First-principles data

MS2 predicts that L12 MnPt3 (lattice fixed to that of Pt3Zn) (remark: doubtful) has an avg. Fermi velocity v_F of 4.378 10⁵ m/s.
DFT-r2SCAN predicts that Li2ScTa [Pmm2] has an avg. Fermi velocity v_F of 3.562 10⁵ m/s.
rev-vdW-DF2 gives intermetallic Cu3Pt [Pm-3m] (remark: doubtful) an avg. Fermi velocity v_F of 5.412 10⁵ m/s.
DFT-PBE predicts that the holmium boride HoB2 [P6/mmm] has an avg. Fermi velocity v_F of 2.634 10⁵ m/s and a largest on-site spin moment of 3.779 μ_B.
WC gives intermetallic ThZn2 [P6/mmm] (+2.4% [1-100]/[11-20] shear strain) (remark: doubtful) an avg. Fermi velocity v_F of 3.317 10⁵ m/s.
r2SCAN+SOC predicts that CdPtSeTe [P4/mmm] (lattice fixed to that of PtGeSeTe) (remark: doubtful) has an avg. Fermi velocity v_F of 9.600 10⁵ m/s.
r2SCAN+rVV10 predicts that L12 Pd3Ti (lattice fixed to that of FePd3) has an avg. Fermi velocity v_F of 2.884 10⁵ m/s.
DFT-PBE gives CdI2-type GeSe2 (lattice fixed to that of SnSe2) an avg. Fermi velocity v_F of 3.325 10⁵ m/s.
DFT-PBE gives the titanium molybdenum nitride TiMoN2 [P-3m1] (lattice fixed to that of ZrMoN2) an avg. Fermi velocity v_F of 3.193 10⁵ m/s.
DFT-r2SCAN predicts that L12 LaPb3 [Pm-3m] (-2% biaxial strain in the (001) plane) (remark: doubtful) has an avg. Fermi velocity v_F of 5.663 10⁵ m/s and a strain energy of 3.137 meV atom⁻¹.
DFT-r2SCAN gives simple cubic Bi (remark: doubtful) an avg. Fermi velocity v_F of 17.13 10⁵ m/s.
DFT (LDA) gives CuCl2 [P4/mmm] an avg. Fermi velocity v_F of 4.062 10⁵ m/s.
DFT-PBEsol predicts that β-brass (CuZn) [Pm-3m] (remark: doubtful) has an avg. Fermi velocity v_F of 12.82 10⁵ m/s.
DFT (LDA) predicts that AsIn2N [R3m] (remark: doubtful) has an avg. Fermi velocity v_F of 3.901 10⁵ m/s.
DFT-r2SCAN predicts that hcp Ir (P = 5 GPa) (remark: doubtful) has an avg. Fermi velocity v_F of 5.497 10⁵ m/s.
DFT-r2SCAN gives MoPt2-type Ni2V (-1% biaxial strain parallel to (100)) an avg. Fermi velocity v_F of 3.478 10⁵ m/s, a strain energy of 2.976 meV atom⁻¹ and a mean in-plane stress (negative in compression) of -4.007 GPa.